First-principles data

formula & symmetry & system & method & remark & result \\
\hline
monoclinic HfO2 & P21/c & W on Hf's site next to a vacancy of Hf, charge -1, spin 1/2, about C1 symmetry, nucleus: O with 4 Hf at 2.12 to 2.25 Å, 2.74 Å from the atom with the most spin & r²SCAN on HSE06 geometries & this charge is never the stable one; in a test radical the isotropic part was over 25% off the all-electron value & isotropic hyperfine parameter a for ¹⁷O -4.46 MHz; axial component of the ¹⁷O hyperfine tensor, (A∥ − A$_{iso}$)/2 -3.72 MHz \\
monoclinic ZrO2 & P21/c & Hf on Zr's site next to Mg on Zr's site, charge -1, spin 1/2, about C1 symmetry, nucleus: O with 1 Hf at 2.05 Å and 2 Zr at 2.08 to 2.21 Å, 2.68 Å from the atom with the most spin & r²SCAN on HSE06 geometries & this charge is never the stable one; in a test radical the isotropic part was over 25% off the all-electron value & isotropic hyperfine parameter a for ¹⁷O -15.5 MHz; axial component of the ¹⁷O hyperfine tensor, (A∥ − A$_{iso}$)/2 -12.1 MHz \\
α-Al2O3 & R-3c & C on O's site next to Y on Al's site, charge +3, spin 1/2, about C1 symmetry, nucleus: O with 4 Al at 1.84 to 1.96 Å, 2.52 Å from the atom with the most spin & r²SCAN on HSE06 geometries & in a test radical the isotropic part was over 25% off the all-electron value & isotropic hyperfine parameter a for ¹⁷O -16.7 MHz; axial component of the ¹⁷O hyperfine tensor, (A∥ − A$_{iso}$)/2 -6.59 MHz \\
HfZrO4 & Pc & Ti on Hf's site next to Y on Zr's site, polar orthorhombic phase, Hf and Zr in alternate (001) planes, charge 0, spin 1/2, about C1 symmetry, nucleus: O with 2 Hf at 2.07 to 2.12 Å, 1 Zr at 2.21 Å and 1 Y at 3.02 Å, 2.78 Å from the atom with the most spin & DD-PBE0 on HSE06 geometries & a lower, rearranged state exists & isotropic hyperfine parameter a for ¹⁷O -4.58 MHz; axial component of the ¹⁷O hyperfine tensor, (A∥ − A$_{iso}$)/2 -4.80 MHz; ¹⁷O quadrupole coupling constant 0.90 MHz; integrated spin magnetization in the atom's Voronoi volume 0.027 electrons \\